cubic GaN ((110) in-plane biaxial strain of +2.4%, no out-of-plane cell relaxation) was studied in r2SCAN meta-GGA, where its static dielectric constant equals 10.8. When unstrained GaN (zincblende, F-43m) is measured, the static permittivity is 9.4 (300 K).
Mg4ZnCdS6 (magnesium zinc cadmium sulfide) (C2/m) (P = 10 GPa) was studied in r2SCAN meta-GGA, where its static dielectric constant equals 14.9.
Within DFT (PBEsol), GaAsSSe3 (P1) (using the GaPSSe3 cell parameters) (remark: doubtful) is found to have a static dielectric constant of 15.7.
PbLaO2Br (I4mm) was studied in DFT (PBEsol), where its static dielectric constant equals 18.0.
Within DFT (PBEsol), Cs3RbLi2P2 (cesium rubidium lithium phosphide) (Pm) (remark: doubtful) is found to have a static dielectric constant of 15.1.
Within r2SCAN meta-GGA, Mg2Zn2S3Se (Pm) (uniaxial strain ∥ [010]: +1.6%) is found to have a static dielectric constant of 7.7.
Within r2SCAN meta-GGA, La2AlInO6 (lanthanum aluminum indium oxide) (R-3) is found to have a static dielectric constant of 30.8.
Within DFT (PBEsol), Cs2La2SSe3 (P3m1) is found to have a static dielectric constant of 12.7.
ScKSe2 (scandium potassium selenide) (R3m) was studied in DFT (PBEsol), where its static dielectric constant equals 14.0.
Within r2SCAN meta-GGA, LuAgSSe (R-3m) (biaxially strained by +3% in the (11-20) plane) is found to have a static dielectric constant of 24.2.
KTlSeS (Ima2) (uniaxial strain ∥ [010]: +2.25%) was studied in r2SCAN meta-GGA, where its static dielectric constant equals 11.5.
Within DFT (PBEsol), Fr2K2OBrCl (I4mm) (remark: doubtful) is found to have a static dielectric constant of 9.0.
KNbO3 (potassium niobium oxide) (R-3) was studied in DFT (PBEsol), where its static dielectric constant equals 11.9. Measurements on KNbO3 (Amm2) find a static permittivity of 700 (293 K, approximate value).
Within DFT (PBEsol), Rb2AcYSe4 (rubidium actinium yttrium selenide) (P2/m) is found to have a static dielectric constant of 12.9.
CaZnOS (P63mc) (+1.5% uniaxial strain along [11-20], other dimensions held) was studied in r²SCAN+D3(BJ), where its static dielectric constant equals 10.3.
Within DFT (PBEsol), MgSiPAs (Cc) (remark: doubtful) is found to have a static dielectric constant of 12.0.